Calculated properties

1. LuAl<sub>7</sub>C<sub>32</sub>N<sub>16</sub>H<sub>32</sub>Br<sub>24</sub> (space group C2, #5): r2SCAN+D4 formation energy -0.41 eV per atom
2. ScSbS3 (space group Pnma): HSE06 calculated least direct gap 2.19 eV
3. CsPd<sub>5</sub>As<sub>3</sub> (space group Cmcm, #63), H<sub>i</sub>: r2SCAN (remark: in a cell of 36 atoms) binding energy of one added H atom -0.16 eV, volume that one added H atom takes up 4.0 Å³
4. LiMgAg3 (space group P4/mmm): r2SCAN shear modulus 17 GPa, Young's modulus 48 GPa